Compound; Symmetry; Method; Remark; E_f [eV atom⁻¹]
Al₃Au₂Y₃; P6̄2m, no. 189; r2SCAN-L; -; -0.6
PtHoSi; Pnma, no. 62; r²SCAN; doubtful: it includes the strain energy of another functional's geometry; -1.3